{"compound": "ZrHg3", "space_group": "Pm-3m", "method": "r2SCAN", "remark": "doubtful", "density of states within about 0.4 eV of the Fermi level [states/eV per atom]": 0.714}